Computed values

Within HSE06@PBE, Hf2O9SnSr3 (space group P-3m1) is found to have a calculated electronic band gap of 6.07 eV.
Within HSE06@PBE, ordered Mg0.5Zn0.5Sn2O5 (space group Amm2) (biaxially strained by +2% in the (001) plane) is found to have a calculated electronic band gap of 3.02 eV.
CoSe (space group Fm-3m) (at 3 GPa) was studied in r²SCAN, where its calculated electronic band gap equals 0.00 eV.
In experiments on GaP (F-43m), the band gap is 2.27 eV. Within GGA-PBE, zinc-blende GaP (space group F-43m) is found to have a calculated electronic band gap of 1.59 eV.
Within HSE, Pb2TiSnO6 (space group P4/mmm) is found to have a calculated electronic band gap of 3.08 eV.
CdIn2Mg2O8Si (space group Cm) (biaxially strained by +1.6% in the (001) plane) was studied in PBE0@PBE, where its calculated electronic band gap equals 3.66 eV.
Within r²SCAN, Fe2Ni3Pt3 (space group P4mm) is found to have a calculated electronic band gap of 0.00 eV.
Hf2KO6Sc (space group Amm2) was studied in HSE03, where its calculated electronic band gap equals 4.91 eV.
Within SCAN, SrCoNO2 (space group P4/mmm) is found to have a calculated electronic band gap of 0.00 eV.
A 2D sheet of InS (uniaxially strained in-plane by -1.5%, normal to a shortest lattice vector) was studied in DFT-LDA, where its calculated electronic band gap equals 1.89 eV.
ordered In0.4Ga0.4Al0.2N (space group C222_1) was studied in GGA-PBE, where its calculated electronic band gap equals 0.68 eV.
ordered In0.8Ga0.2P0.4As0.6 (space group R3m) (biaxially strained by +0.5% in the (11-20) plane) was studied in DFT-LDA, where its calculated electronic band gap equals 0.00 eV.
Experimentally, PbSe (Fm-3m) has a band gap of 0.27 eV (halite). Within GW (G0W0 from PBE), B1 PbSe is found to have a calculated electronic band gap of 0.78 eV.
Within HSE, BrClCoH4O2 (space group Cm) (ferromagnetic (110) planes stacked antiferromagnetically) is found to have a calculated electronic band gap of 4.11 eV.
AgCuO (space group Cmme) was studied in rSCAN, where its calculated electronic band gap equals 0.57 eV.
alpha-AlAsO4 (-0.8% uniaxial deformation along [0001]) was studied in HSE06@PBE, where its calculated electronic band gap equals 5.69 eV.